First-principles data

According to PBE0-D3(BJ), the gas-phase reaction Si(CF3)(NMe2)3 → Si(CF3)(NMe2)2 + NMe2 has a Si-N bond distance to the departing ligand in the reactant complex of 1.702 Å, a Σ(Wiberg-Mayer bond orders) to the leaving ligand of 0.85, a relaxed force constant of the dissociating bond of 456 N/m, a QTAIM charge of the leaving ligand in the reactant of -0.77 e and a bond snapping energy (electronic, unrelaxed fragments) of 411 kJ/mol.
At the PBE0-D3(BJ) level, the gas-phase reaction Si(NMe2)3(OEt) → Si(NMe2)2(OEt) + NMe2 shows a Si-N bond distance to the departing ligand in the reactant complex of 1.718 Å, a Σ(Wiberg-Mayer bond orders) to the leaving ligand of 0.82, a relaxed force constant of the dissociating bond of 420 N/m, a QTAIM charge of the leaving ligand in the reactant of -0.79 e and a bond snapping energy (electronic, unrelaxed fragments) of 419 kJ/mol.
According to PBE0-D3(BJ), the gas-phase reaction SiH3(NHtBu) → SiH3 + NHtBu has a Si-N bond distance to the departing ligand in the reactant complex of 1.718 Å, a Σ(Wiberg-Mayer bond orders) to the leaving ligand of 0.91, a relaxed force constant of the dissociating bond of 405 N/m, a QTAIM charge of the leaving ligand in the reactant of -0.77 e and a bond snapping energy (electronic, unrelaxed fragments) of 407 kJ/mol.
According to PBE0-D3(BJ), the gas-phase reaction SiH3(NMe2) → SiH3 + NMe2 has a Si-N bond distance to the departing ligand in the reactant complex of 1.717 Å, a Σ(Wiberg-Mayer bond orders) to the leaving ligand of 0.89, a relaxed force constant of the dissociating bond of 412 N/m, a QTAIM charge of the leaving ligand in the reactant of -0.77 e and a bond snapping energy (electronic, unrelaxed fragments) of 374 kJ/mol.
At the PBE0-D3(BJ) level, the gas-phase reaction Si(hmds)(OMe)3 → Si(OMe)3 + hmds (hmds: bis(trimethylsilyl)amido) shows a Si-N bond distance to the departing ligand in the reactant complex of 1.710 Å, a Σ(Wiberg-Mayer bond orders) to the leaving ligand of 0.85, a relaxed force constant of the dissociating bond of 418 N/m, a QTAIM charge of the leaving ligand in the reactant of -0.76 e and a bond snapping energy (electronic, unrelaxed fragments) of 525 kJ/mol.
According to PBE0-D3(BJ), the gas-phase reaction SiH3(NCO) → SiH3 + NCO has a Si-N bond distance to the departing ligand in the reactant complex of 1.706 Å, a Σ(Wiberg-Mayer bond orders) to the leaving ligand of 0.82, a relaxed force constant of the dissociating bond of 365 N/m, a QTAIM charge of the leaving ligand in the reactant of -0.85 e and a bond snapping energy (electronic, unrelaxed fragments) of 491 kJ/mol.
At the PBE0-D3(BJ) level, the gas-phase reaction SiBr(NMe2)3 → SiBr(NMe2)2 + NMe2 shows a Si-N bond distance to the departing ligand in the reactant complex of 1.703 Å, a Σ(Wiberg-Mayer bond orders) to the leaving ligand of 0.85, a relaxed force constant of the dissociating bond of 427 N/m, a QTAIM charge of the leaving ligand in the reactant of -0.77 e and a bond snapping energy (electronic, unrelaxed fragments) of 405 kJ/mol.